Calculated properties

The initial uptake of bis(cyclopentadienyl)ruthenium after the inhibitor aniline (100 Pa; a full layer wherever it stays) on bare (100)-oriented TiN relative to amorphous Si3N4 with surface group densities of 4.3 nm⁻² for NH2 and 4.3 nm⁻² for NH (precursor supplied at 10 Pa) was studied in transition-state theory on rev-vdW-DF2//r²SCAN+rVV10 (no better than guessing on published processes) (remark: this method missed its lab check on sticking probabilities; first steps on ideal surfaces, not a film's selectivity; one patch of a glass that a learned potential made; the slab has a lower form; this approach missed its lab check on selectivity; uptake on TiN(100) may be too low), where its log10 of the uptake rate on TiN(100) over that on Si3N4 (150 °C) equals -18.8, its log10 of the uptake rate on TiN(100) over that on Si3N4 (250 °C) equals -15.1 and its log10 of the uptake rate on TiN(100) over that on Si3N4 (350 °C) equals -12.5. Within ωB97M-V//ωB97X-D3(BJ), the gas-phase dissociation Si(NMe2)2(OEt)⁻ → Si(NMe2)2 + OEt⁻ (remark: not checked against measurements) is found to have a dissociation energy at 0 K of 2.44 eV.